Computed values

Mn3IrN in P-4m2, no. 115, -2.4% uniaxial deformation along [100] by PBE -> calculated band gap 0.00 eV
Ga3AlN4 in Cm by HSE06@PBE -> calculated band gap 3.48 eV; vs experiment: Al0.25Ga0.75N (alloy): optical gap = 4.2 eV (film, nanostructure, 10 K, approximate absorption edge, waveguide layer in GaN quantum dot heterostructure, photoluminescence excitation)
Zn2VAsO7 in C2/m, no. 12 by HSE06 -> calculated band gap 4.10 eV
In3Ga2AlP6 in P3m1, no. 156, biaxial ε∥ = -2.4%, (0001) plane by HSE06@PBE -> calculated band gap 1.69 eV
Li2CuSb in Fm-3m by PBEsol -> calculated band gap 0.00 eV
HfW2CN2 in P3m1, no. 156 by optB88-vdW -> calculated band gap 0.00 eV
Al3P2As in Cm, no. 8 by HSE06@PBE -> calculated band gap 2.52 eV
CdMnSe2 in Cm, no. 8, +0.75% uniaxial deformation along [001] by PBE0 -> calculated band gap 2.86 eV
ordered In0.5Ga0.5Se, isolated sheet, same cell size and shape as InGaS2 by PBE0@PBE -> calculated band gap 3.19 eV
CaZrO3 (calcium zirconate) in I4/mcm, no. 140 by HSE06@PBE -> calculated band gap 5.66 eV
Si2CGe in P3m1 by BLYP -> calculated band gap 0.00 eV
RbLaSn2O6 in I-42m, on the lattice of KLaSn2O6 by PBEsol -> calculated band gap 1.69 eV
ordered W0.25Mo0.75Te2 in Pmm2, no. 25, biaxial ε∥ = -2%, (010) plane by PBE0@PBE -> calculated band gap 1.71 eV
ilmenite sodium antimonate in R-3, no. 148, biaxial ε∥ = +1.2%, (0001) plane by HSE06@PBE -> calculated band gap 4.05 eV; vs experiment: unstrained NaSbO3 (ilmenite, R-3): band gap = 3.6 eV
TaNbO5 in P2/m, no. 10, biaxial ε∥ = +2.25%, (001) plane by HSE06@PBE -> calculated band gap 4.28 eV
Cs2AgTiF6 in Fm-3m, no. 225 by PBE -> calculated band gap 0.00 eV